pre-reaction complex of the gas-phase protolysis MoCl4 + CH3CH(CH3)OH → Mo(CH3CH(CH3)O)Cl3 + HCl, in the S = 1 spin state; ωB97X-D3(BJ); H-Cl distance (bond that the reaction forms): 2.68 Å; H-Cl Mayer bond order (bond that the reaction forms): 0.00